Calculated properties

The (100) facet of WMnNi2 [I4/mmm] (film 3.5 angstroms in thickness) was studied in PBEsol+DMFT, where its calculated band-gap energy equals 0.00 eV.
Within HISS, PbSn4S5 [I4] (remark: doubtful: the cells may differ in a second way, such as a distortion that only some of them made, so their differences needn't come from the stated change) is found to have a calculated band-gap energy of 0.58 eV.
Within vdW-DF3-opt2, the (10-11) facet of Y4Ru2Ag [R-3m] (film 8.2 angstroms in thickness) is found to have a calculated band-gap energy of 0.00 eV.
Within HSE12+SOC, the (100) facet of YCu2Zn [Pnma] (film 10.2 angstroms in thickness) is found to have a calculated band-gap energy of 0.00 eV.